DFT results

Crystal, Symmetry, Theory, Result
Bi2FeGaO6, "Cm, #8", r2SCAN+U, average electron effective mass 0.43 m_0
YCuAuIn, "F-43m, #216", r²SCAN, average Bader charge of Y 1.69 e; average Bader charge of Cu -0.51 e; average Bader charge of Au -1.31 e; average Bader charge of In 0.14 e
C38H24Co2N6O10, "P-1, #2", r2SCAN+rVV10, theoretical E_gap 1.72 eV
CaLaAgAu, "F-43m, #216", r²SCAN, NN Ca–Ag separation 3.22 Å; NN La–Ag separation 3.22 Å; NN La–Au separation 3.22 Å
KPuVCl6, "P-31c, #163", r2SCAN+U+rVV10 shifted to the HSE06 gap, ordinary refractive index at 589 nm 1.78; real part of the refractive index for E ∥ c at 589 nm 1.70
Ba2La3Ti3NbO15, "P3c1, #158", r²SCAN, mean Bader basin volume V_Bader of Ba 21.9 Å³; mean Bader basin volume V_Bader of La 17.6 Å³; mean Bader basin volume V_Bader of Ti 6.9 Å³; mean Bader basin volume V_Bader of Nb 9.0 Å³; mean Bader basin volume V_Bader of O 12.8 Å³
TaMoGaC, "P-6m2, #187", r²SCAN, main component V_zz of the EFG tensor at Ta 7.51 ×10²¹ V/m²; EFG asymmetry (Ta) 0.00; Ta quadrupolar coupling magnitude 576 MHz; highest pure quadrupole resonance frequency of tantalum 123 MHz; main component V_zz of the EFG tensor at Mo 0.35 ×10²¹ V/m²; EFG asymmetry (Mo) 0.00
BSeF, Pm, r2SCAN+rVV10, NN B–F separation 1.35 Å; NN B–Se separation 2.09 Å
K2UTe3, "C2/m, #12", HSE06, theoretical smallest direct gap 2.08 eV
NiAg3Al6, "Pnnm, #58", r²SCAN, imaginary part of the interband dielectric function at 0.5 eV 69; imaginary part of the interband dielectric function at 0.75 eV 46; imaginary part of the interband dielectric function at 1 eV 40; imaginary part of the interband dielectric function at 1.25 eV 41; imaginary part of the interband dielectric function at 1.5 eV 36; imaginary part of the interband dielectric function at 2 eV 31
FrHgPo, "Immm, #71", r2SCAN+rVV10, "effective mass of holes in the c direction 0.062 m_0; a-axis hole mass m_h,a 0.91 m_0; m*_h,b 16 m_0"
Na3Tl2RuO6, "C2/m, #12", r²SCAN, (ρλ)_max (worst transport axis) 237 ×10⁻¹⁶ Ω m²; spin polarisation of the current -70 %
SbP2, "C2/m, #12", r2SCAN+rVV10, unscreened intraband plasma energy 3.65 eV; smallest principal Drude plasma energy ħω_p 0.37 eV; lowest plasmon energy 17.06 eV; solar absorptivity of the opaque material 56 %; visible light transmittance of a 10 nm film 39 %; bandwidth of hyperbolic dispersion 1.20 eV
BiCuSCl2, "Cmcm, #63", r²SCAN, elastic shear modulus 21.4 GPa; Young's modulus of elasticity 55.6 GPa; Poisson ratio 0.30; density 5.68 g/cm^3; bulk modulus (K) 41.3 GPa; A_U 1.1
K2CaThTe4, "P2/m, #10", r2SCAN+rVV10, "m*_h,b 0.56 m_0; valence-band hole effective mass at an angle of 3° to a 0.97 m_0; valence-band hole effective mass at an angle of 3° to the reciprocal axis c* 3.1 m_0"
Sc4RuAg3, "P4/mmm, #123", r²SCAN, K_0 100 GPa
HoNiGe3, "Cmmm, #65", r²SCAN, spectral reflectance R(λ) at 450 nm 51 %; spectral reflectance R(λ) at 550 nm 54 %; spectral reflectance R(λ) at 633 nm 57 %; spectral reflectance R(λ) at 650 nm 57 %
BiSb5, "Cc, #9", r2SCAN+rVV10, distance between nearest antimony atoms 2.91 Å; NN Bi–Sb separation 3.00 Å
Mg6Ag2Ga, "Immm, #71", r²SCAN, unscreened intraband plasma energy 5.10 eV; smallest principal Drude plasma energy ħω_p 4.66 eV; lowest plasmon energy 10.37 eV; −ε′/ε″ (633 nm) 1.6; solar absorptivity of the opaque material 17 %; visible light transmittance of a 10 nm film 20 %
Sc2HfZn5, I4/mmm, r²SCAN, unscreened intraband plasma energy 2.92 eV; lowest plasmon energy 13.71 eV; solar absorptivity of the opaque material 44 %; visible light transmittance of a 10 nm film 23 %; bandwidth of hyperbolic dispersion 0.00 eV; average interband dielectric loss factor ε″ over the 800–2500 nm band 38
Ca2CoGa4Ge2, "I4/mmm, #139", r²SCAN, mean Bader basin volume V_Bader of Ca 14.3 Å³; mean Bader basin volume V_Bader of Co 14.4 Å³; mean Bader basin volume V_Bader of Ga 16.3 Å³; mean Bader basin volume V_Bader of Ge 31.2 Å³
Sc3ZnO, "C2/m, #12", r²SCAN, NN Sc–O separation 2.05 Å; NN Sc–Zn separation 2.86 Å
FePdPt2, "P4/mmm, #123", r²SCAN, imaginary part of the interband dielectric function at 0.5 eV 54; imaginary part of the interband dielectric function at 0.75 eV 39; imaginary part of the interband dielectric function at 1 eV 47; imaginary part of the interband dielectric function at 1.25 eV 37; imaginary part of the interband dielectric function at 1.5 eV 33; imaginary part of the interband dielectric function at 2 eV 24
Au2AgSb, "Pmc21, #26", r²SCAN, average Bader charge of Au -0.34 e; average Bader charge of Ag 0.19 e; average Bader charge of Sb 0.48 e